{"compound": "H4Li5", "space_group": "P-3m1", "method": "r2SCAN+rVV10", "least plasma energy over polarisations [eV]": 0.67, "ratio of the second-greatest to the greatest of the three principal plasma energies": 1, "share of sunlight that a flat surface absorbs [%]": 68, "transmittance of daylight through a film 10 nm thick [%]": 88, "plasmonic quality −ε1/ε2 at 633 nm": 0.00, "reflectance at 633 nm [%]": 7}